Formula & Symmetry & Case & measured & Functional & Remark & Result \\
\hline
Ta$_2$W$_4$Mo & R$\bar{3}$m & - & - & HSE06 & - & D(E) averaged from about 0.2 eV below to about 0.2 eV above E$_F$ 0.330 states/eV per atom \\
Mo2Nb2CN3 & Pmm2 & - & - & PET-OMat-S (machine-learned potential) & - & lowest optical-branch frequency at the BZ center (negative for an imaginary mode) 143.2 cm⁻¹ \\
Ba$_2$MgTe$_2$Cl$_2$ & I4/mmm & - & - & BLYP & without LO-TO splitting & top zone-centre optical mode 188 cm⁻¹ \\
BaSr$_3$AsBiO & I4mm & - & - & HISS & - & cell volume per atom 30.7 Å^3/atom \\
Au2HgSiS2Se2 & C2 & - & - & PBEsol & - & bulk modulus 18 GPa \\
InHfF$_5$ & Imm2 & - & - & r2SCAN & - & volumetric mass density 4.325 g/cm^3; mean NN distance 2.082 Å; a-axis lattice constant 7.828 Å; cell length b 9.173 Å; cell parameter along the c axis 4.153 Å; Hf-site bond length averaged over the 6 nearest neighbours 2.009 Å \\
MnZnSi & P4/nmm & - & - & r2SCAN & not the ground state; without LO-TO splitting & top zone-centre optical mode 353 cm⁻¹ \\
Zr$_2$VMo$_2$ & R$\bar{3}$m & - & - & BLYP & - & heat of formation 0.05 eV atom⁻¹ \\
rhombohedral lanthanum orthoferrite & R$\bar{3}$c & under uniaxial strain of -1% in the [0001] direction & unstrained LaFeO3 (Pnma): ordered moment = 4.6 μB (for Fe) & PBEsol+SOC & - & D(E) averaged from about 0.2 eV below to about 0.2 eV above E$_F$ 0.609 states/eV per atom; largest local magnetic moment (spin contribution) 3.133 μ_B; maximum absolute local orbital moment 0.061 μ_B \\
RbLiCdSe$_2$ & I$\bar{4}$m2 & - & - & PBEsol & - & heat of formation -1.02 eV atom⁻¹ \\
SrTeF$_6$ & Fm$\bar{3}$m & - & - & BEEF-vdW & doubtful: it includes the strain energy of another functional's geometry & heat of formation -2.88 eV atom⁻¹ \\
RuRh$_4$Al$_5$ & P4/m & - & - & r2SCAN & - & electron-phonon resistivity at 300 K 3.1 micro-ohm cm \\
tin(II) telluride & Pnma & under an applied pressure of 1 GPa & SnTe (phase not stated) at ambient pressure: band gap = 0.3 eV (4 K, approximate) & HISS+SOC & - & calculated band gap 0.27 eV \\
NbMoSe2Te2 & P3m1 & - & - & optB88-vdW+SOC & - & net magnetization 0.01 μ_B/atom \\
AgRhPbS$_4$ & Imma & - & - & evGW0@r2SCAN & - & calculated band gap 0.61 eV \\
ScNb$_2$Al & P4/mmm & - & - & BEEF-vdW & doubtful & ⟨v$_F$⟩ 2.543 10⁵ m/s \\